Computed values

Crystal; Space group; Case; Functional; Remark; Result
rock-salt ScS; Fm-3m; (001) surface, 12.9 Å film; DFT (LDA); -; D(E) averaged from about 0.2 eV below to about 0.2 eV above EF 0.523 states/eV per atom
ordered W0.5Mo0.5; -; thin (001)-oriented layer, roughly 13 Å in thickness, corresponding to a {110} face of the cubic parent; WC; doubtful: the average over energy may be far from the value at the Fermi level itself, and can even change the other way; D(E) averaged from about 0.2 eV below to about 0.2 eV above EF 0.670 states/eV per atom
PbSi3C3Sn; P3m1; sheet, 1 layer; rev-vdW-DF2; doubtful: the k-mesh, or the interpolation on it, may be too coarse; D(E) averaged from about 0.2 eV below to about 0.2 eV above EF 0.229 states/eV per atom
TiHf2N3 (1 0 0) surface; C2/m; 13.2-Å-thick slab; DFT-PBEsol; doubtful; D(E) averaged from about 0.2 eV below to about 0.2 eV above EF 0.366 states/eV per atom
IrMn3 (0001) surface; P6_3/mmc; 8.0-Å-thick slab; vdW-DF-cx; doubtful; D(E) averaged from about 0.2 eV below to about 0.2 eV above EF 1.195 states/eV per atom
Bi2Pt2ScLu (11-20) surface; R3m; 7.0-Å-thick slab; DFT (r2SCAN); doubtful; D(E) averaged from about 0.2 eV below to about 0.2 eV above EF 0.195 states/eV per atom
LuTaS2Se2; Pm; sheet, 2 layers; PBE+D3(BJ); -; D(E) averaged from about 0.2 eV below to about 0.2 eV above EF 0.122 states/eV per atom
NiCoFe2 (1 1 0) surface; Pmmm; 4.1-Å-thick slab; DFT-PBE; -; "D(E) averaged from about 0.2 eV below to about 0.2 eV above EF 1.040 states/eV per atom; spin polarization near the Fermi level -64.94 %; largest on-site spin moment 2.894 μB"